Calculated properties

Formula; System; Method; Remark; Result
amorphous In-Ga-Zn-O (In:Ga:Zn = 1:3:6); "O atom (bonded to 1 In and 3 Zn; 3.12 Å from the defect) at an O vacancy holding one H (charge -1; as H on metal; the missing O was bonded to 1 Ga and 3 Zn; nearest metals Zn at 1.4 Å, Zn at 1.4 Å, Zn at 1.6 Å, Zn at 3.4 Å and Zn at 3.4 Å)"; LAK on r2SCAN geometries; "such values missed their lab check; a learned potential made the glass; metals trap two of the electrons, and in HSE06 such forms are almost never as stable as charge +1"; NQCC C_Q for ¹⁷O 2.11 MHz
C DB (C3≡C•, central C on a top-layer Si site) near the SiO2/4H-SiC interface (polar faces, model 4); 0.9 Å into the 4H-SiC from interface 1, the Si face, (0001), of 4H-SiC against SiO2, total charge 0, reaction: C• + HCl → C-Cl + H; r2SCAN + harmonic transition-state theory; "one path at one site in one model; only H's modes are counted; no tunnelling; not checked against measurements"; "k_f,H/k_f,D at 125 °C 4.0; k_f,H/k_f,D at 400 °C 2.3; k_H/k_D for the reverse reaction at 125 °C 1.4; k_H/k_D for the reverse reaction at 400 °C 1.4"
Si dangling bond (backed by two Si and one O) with added SH near the interface of HfO2/SiO2 on Si(001); in the silicon, 0.6 Å away from interface 1 with SiO2, top (001) face; HSE06 hybrid DFT; "one site in one model; the site was built around H, so may be tight; a lower structure may be missing; not checked against measurements"; "binding energy with respect to a gas-phase SH radical, positive when bound, with charge q = 0 before and after 2.79 eV; binding energy (positive if bound) relative to a free SH radical (Fermi level at the VBM of Si) 2.39 eV; binding energy (positive if bound) relative to a free SH radical (Fermi level at mid-gap of Si) 2.79 eV; binding energy (positive if bound) relative to a free SH radical (Fermi level at the CBM of Si) 2.79 eV"
the reaction Ru(C2H5)Cp(CO)2* → Ru(cyclo[CCHCHCHCH])(C2H5)(CO)2* + H* on Ru(0001) precovered with 10.1 O per nm²; 1.59 nm² cell; optB88-vdW//rev-vdW-DF2; "the same calculation in rev-vdW-DF2 missed its lab check on clean surfaces' barriers; it binds differently on the clean surface"; coverage-induced shift of the transition-state energy from its clean-surface value, both relative to the gas phase 2.26 eV
SiHMe3 adsorbed on bare α-quartz SiO2(0001), closed by siloxane bridges; adsorbed as the whole molecule, 0.70 per square nanometre; r2SCAN+rVV10; not checked against measurements; E_slab+ads − E_slab − E_ads,free -0.29 eV
2H-phase WSe2 (P63/mmc) with 1.56% P-for-Se substitution (dopant concentration 5.0×10²⁰ cm⁻³); bulk layered material, ordered neutral dopants, lattice constants fixed at pristine r2SCAN+rVV10 values, SOC neglected; LAK on r2SCAN+rVV10 geometries; "the same calculation in HSE06 missed its lab check; the sampled k-points may miss some valleys"; "hole optical effective mass 0.900 m0; unscreened Drude plasma energy 0.879 eV"
m-HfO2; fluorine-vacancy pair (FO–VO), 4-fold Hf-coordinated O site (mean distance 2.20 Å) and 3-fold Hf-coordinated O site (mean distance 2.08 Å), total magnetic moment 1 μB for q = +2 and 0 μB for q = +1, metastable configuration for q = +2; HISS + one-dimensional multiphonon theory with HSE06 coupling; "the pair isn't bound at some charges; other routes probably dominate; such values missed their lab check badly, and real capture can be far faster"; σ_n(T = 300 K) for direct multiphonon capture of an electron at a defect of charge +2 6.1e-19 cm²
an isolated pair of neutral Nb and Ir atoms; lowest electronic state found, positive if the Ir end is positive; scalar-relativistic r2SCAN; -; "μ at 0.35 Å separation -0.83 D; μ at 0.4 Å separation -3.81 D; μ at 0.45 Å separation -2.85 D; μ at 0.5 Å separation -1.57 D; μ at 0.6 Å separation -3.66 D; μ at 0.7 Å separation 0.84 D"
polar orthorhombic (Pca21) ZrO2 with Gd on 3.12% of the cation sites and F on 1.56% of the anion sites; stress-free, one quasi-random Zr31GdO63F cell, single domain, axis 1 the long one and 3 along the polarization as counted from fluorite; GGA-PBEsol; not checked against measurements; "elastic tensor component C11 358 GPa; elastic tensor component C22 370 GPa; elastic tensor component C33 358 GPa; elastic tensor component C23 125 GPa; elastic tensor component C13 111 GPa; elastic tensor component C12 144 GPa"
gas-phase dissociative ionization e⁻ + Au(PMe3) → Au + PMe3⁺ + 2 e⁻; -; B2GP-PLYP-D3(BJ)//ωB97X-D3(BJ); not checked against measurements; thermochemical threshold at 0 K 9.16 eV
ZnO; substitutional palladium on the zinc site (PdZn), total magnetization (μB): 2 for q = +2, 3 for q = +1; HISS; -; "mass-weighted atomic displacement between the relaxed +2 and +1 charge states 7.09 amu^½ Å; largest single-atom relaxation between charge states +2 and +1 0.91 Å"
gaseous OsOCl; name: chlorooxoosmium; ωB97M-V without VV10//ωB97X-D3(BJ); -; electric dipole moment 1.08 D
isolated neutral H–Mn atom pair; lowest-lying state found, central collision (b = 0), energy in the centre-of-mass frame; scalar-relativistic ωB97M-V; not checked against measurements; "minimum interatomic separation R_min in a collision at 1000 eV 0.1502 Å; minimum interatomic separation R_min in a collision at 3000 eV 0.0733 Å"
Ni adatom on freestanding monolayer 1T-HfS2; -; HSE06 hybrid DFT; such values missed their lab check; "E(2+/+) - E_VBM 0.13 eV; E_CBM - E(2+/+) 2.05 eV; CTL (+2/+1) w.r.t. vacuum -6.92 eV; E(+/0) - E_VBM 1.34 eV; E_CBM - E(+/0) 0.85 eV; CTL (+1/0) w.r.t. vacuum -5.72 eV"
electron ionization of gaseous BH(NH2)2 with neutral loss of BH(NH2) to leave NH2⁺ and 2 free electrons; -; r2SCAN-D4//ωB97X-D3(BJ); not checked against measurements; thermochemical threshold at 0 K 16.29 eV
gas-phase dissociative electron attachment e⁻ + Ti(NMe2)2(OH)2 → Ti(NMe2)2(OH) + OH⁻; -; B2GP-PLYP-D3(BJ)//ωB97X-D3(BJ); not checked against measurements; thermochemical threshold at 0 K 3.20 eV